According to GGA-PBEsol, the point defect V_Sc[0] (5-fold site) in tetragonal Sc₂S (scandium sulfide) (P4/nmm) (24-atom cell, S-rich) has a formation energy of 0.04 eV.
According to r²SCAN+SOC, the point defect V_Sr[0] in tetragonal SrMg₆Sn₂ intermetallic (P4/mmm) (36-atom cell, from the pure elements) (remark: doubtful: it includes the strain energy of another functional's geometry) has a formation energy of 2.90 eV.
At the vdW-DF-cx level, the point defect V_Te[0] in monoclinic TeSe₅ (C2) (36-atom cell, Te-rich) (remark: doubtful: it includes the strain energy of another functional's geometry) shows a formation energy of 1.08 eV.
According to optB86b-vdW, the point defect S_Ge[0] in trigonal Sn₂GeS₃Se₃ (P3m1) (36-atom cell, from the pure elements) (remark: doubtful: it includes the strain energy of another functional's geometry) has a formation energy of 1.40 eV.
At the r²SCAN level, the point defect V_Sc[0] in rhombohedral ordered Sc₀.₂₅In₀.₂₅Ga₀.₅N (R3̄m) (32-atom cell, from the pure elements) shows a formation energy of 8.94 eV.
At the HSE06+D3(BJ) level, a neutral S-on-Se antisite in Ta2ReS5Se (Cm) (36-atom cell, from the pure elements) (remark: doubtful: it includes the strain energy of another functional's geometry) shows a formation energy of -0.44 eV.
According to GGA-PBEsol, the point defect Sc_Zr[0] (site 2 of 4) in orthorhombic ScHfZr₆ intermetallic (Amm2) (32-atom cell, from the pure elements) has a formation energy of -0.08 eV.
According to GGA-PBEsol, the point defect V_Pt[0] in orthorhombic Sc₄PtAu₃ intermetallic (Pmmm) (32-atom cell, from the pure elements) has a formation energy of 2.59 eV.
According to r²SCAN+rVV10, the point defect V_Si[0] (site 1 of 8) in monoclinic Zr₃Ti₄NiSi₈ (zirconium titanium nickel silicide) (Pm) (32-atom cell, from the pure elements) has a formation energy of 3.03 eV.
At the MS0 level, the point defect Sb_S[0] in rhombohedral Sb₄Te₂S (R3̄m) (28-atom cell, from the pure elements) (remark: doubtful: it includes the strain energy of another functional's geometry) shows a formation energy of 0.63 eV.
At the r²SCAN+D4 level, the point defect V_Ga[0] (next to 4 N) in monoclinic GaAl₃N₃P (Cm) (32-atom cell, from the pure elements) shows a formation energy of 5.95 eV.
According to PET-OMAD-S (machine-learned potential), a neutral Mo-on-Hf antisite in HfTiMoCu (P4mm) (32-atom cell, from the pure elements) has a formation energy of 0.58 eV.
According to PET-OMat-S (machine-learned potential), the point defect V_C[0] (next to 6 Ti) in rhombohedral Hf₂Ti₃Al₂C₃ (hafnium titanium aluminum carbide) (R3̄m) (40-atom cell, from the pure elements) has a formation energy of 3.00 eV.
At the PET-OMat-S (machine-learned potential) level, the point defect Fe_Sn[0] in hexagonal Hf₂Fe₃Sn intermetallic (P6₃/mmc) (36-atom cell, from the pure elements) shows a formation energy of 0.22 eV.
According to r²SCAN+SOC, the point defect V_Pt[0] (site 3 of 3) in orthorhombic La₂Pt₄Ga₃Si (lanthanum platinum gallium silicide) (C222) (30-atom cell, from the pure elements) (remark: doubtful: it includes the strain energy of another functional's geometry) has a formation energy of 2.89 eV.
At the r²SCAN level, a neutral Te vacancy (site 2 of 2) in Li2In2STe3 (C2) (32-atom cell, from the pure elements) shows a formation energy of 2.06 eV.
According to GGA-PBEsol, the point defect Asᵢ[0] in monoclinic In₄Al₃AsSb₆ (Cm) (42-atom cell, from the pure elements) has a formation energy of 1.69 eV.
At the HSE level, a neutral Pt vacancy in Sc2PtSn (P21/m) (32-atom cell, from the pure elements) (remark: doubtful: it includes the strain energy of another functional's geometry) shows a formation energy of 3.80 eV.
According to r²SCAN+rVV10, the point defect Hᵢ[0] in monoclinic La₂ScPdO₆ (lanthanum scandium palladium oxide) (C2/m) (30-atom cell, from the pure elements) has a formation energy of -0.30 eV.
At the MS-B86bl level, the point defect V_O[0] in tetragonal CdGa₂O₄ (cadmium gallate) (P4̄2m) (28-atom cell, from the pure elements) (remark: doubtful: it includes the strain energy of another functional's geometry) shows a formation energy of 3.47 eV.
According to HSE, the point defect Cu_Ag[0] in tetragonal Ag₂CuSnSe₄ (silver copper tin selenide) (I4̄2m) (32-atom cell, from the pure elements) (remark: doubtful: it includes the strain energy of another functional's geometry) has a formation energy of -0.27 eV.
According to r²SCAN, the point defect Hᵢ[0] in monoclinic MgZnGe₃O₈ (Cm) (26-atom cell, from the pure elements) has a formation energy of 2.08 eV.
At the r²SCAN level, the point defect V_Sc[0] (14-fold site) in rhombohedral ordered Sc₂CuGa₀.₅Al₀.₅ (R3̄m) (32-atom cell, from the pure elements) shows a formation energy of 2.36 eV.
At the HSE level, the point defect Bᵢ[0] in tetragonal YSc₂GaN (yttrium scandium gallium nitride) (P4/mmm) (30-atom cell, from the pure elements) (remark: doubtful: it includes the strain energy of another functional's geometry) shows a formation energy of 0.01 eV.
At the GGA-PBEsol level, a neutral Si vacancy (site 3 of 3) in Si3CSn2 (Cm) (36-atom cell, from the pure elements) shows a formation energy of 2.57 eV.
According to r²SCAN+D3(BJ)-ATM, the point defect Cᵢ[0] in monoclinic Mo₂N₃ (molybdenum nitride) (Cm) (30-atom cell, N-rich) (remark: doubtful: it includes the strain energy of another functional's geometry) has a formation energy of 3.14 eV.
According to PBEsol+D3(BJ), the point defect Au_Bi[0] in rhombohedral CaAuBi intermetallic (R3̄m) (24-atom cell, from the pure elements) (remark: doubtful: it includes the strain energy of another functional's geometry) has a formation energy of 1.01 eV.
At the BEEF-vdW level, the point defect V_Al[0] (14-fold site) in tetragonal Ru₂NiCuAl₂ intermetallic (P4mm) (24-atom cell, from the pure elements) (remark: doubtful: it includes the strain energy of another functional's geometry) shows a formation energy of 3.45 eV.
According to PBEsol+D3(BJ), the point defect V_Mg[0] (next to 1 S and 3 Te) in trigonal ordered Mg₀.₅Zn₀.₅S₀.₇₅Te₀.₂₅ (P3m1) (32-atom cell, from the pure elements) has a formation energy of 1.94 eV.
According to GGA-PBEsol, the point defect Va_Hf[0] (site 1 of 2) in rhombohedral Hf₄VC₅ (hafnium vanadium carbide) (R3̄m) (30-atom cell, from the pure elements) has a formation energy of 9.62 eV.
At the r²SCAN level, the point defect V_Ba[0] in tetragonal BaMg₂P₂ (barium magnesium phosphide) (I4/mmm) (45-atom cell, from the pure elements) shows a formation energy of 5.07 eV.
At the GGA-PBEsol level, the point defect V_Cu[0] in cubic ZrCu₂Zn intermetallic (Fm3̄m) (32-atom cell, from the pure elements) shows a formation energy of 0.91 eV.